Ga2Ti5C3 (R-3m, #166), neutral gallium antisite on the carbon site (site 2 of 2), 40-atom cell, from the pure elements; DFT (r2SCAN); E_f: 5.29 eV
PtGaSi (F-43m), neutral Si-on-Ga antisite, 48-atom cell, from the pure elements; SevenNet-0 (machine-learned potential); E_f: 0.22 eV